Simulation summary

Compound  Symmetry  Method  Energy of formation [eV per atom]
ScMgAgGa  F-43m  DFT (r2SCAN)  -0.40
PaLiRbBr6  No. 163  r2SCAN+rVV10  -1.78
ThRb2Se3  No. 12  r2SCAN+rVV10  -1.83
GaPd3La2Si4  No. 115  DFT (r2SCAN)  -0.86
HgCuKF6  No. 149  DFT (r2SCAN)  -1.99
SnMnKCl5  No. 15  r2SCAN+U+rVV10  -1.55
Ba3Sb2F  No. 63  r2SCAN+rVV10  -1.98
GaIn3Au4Sr2  No. 115  DFT (r2SCAN)  -0.60
PuHo3Cs3S8  No. 166  r2SCAN+rVV10  -2.10
C16H14Cl2Mo2N6O5  No. 2  r2SCAN+rVV10  -0.37
Ca9O2F14  No. 147  DFT (r2SCAN)  -4.04
GaFe3As  No. 187  DFT (r2SCAN)  -0.07
SnMnBi2O6  No. 146  r2SCAN+U  -1.66
ZrCdAc2O6  No. 14  DFT (r2SCAN)  -3.24
Ga2PbO5  No. 63  DFT (r2SCAN)  -1.57
C10H11ClO2  No. 2  r2SCAN+rVV10  -0.23
AlRu2P  No. 123  DFT (r2SCAN)  -0.60
MnCu2O4  No. 141  r2SCAN+U  -1.01
RuTaSi  No. 189  DFT (r2SCAN)  -0.68
Al2VTa  No. 123  DFT (r2SCAN)  -0.29
Ir2VScSb2  No. 31  DFT (r2SCAN)  -0.80
Cu2O(SeO4)  C2/m  DFT (r2SCAN)  -0.69
Cs2PoCl6  Fm-3m  r2SCAN+rVV10  -1.70
Pt2Ag3  Pm  DFT (r2SCAN)  -0.03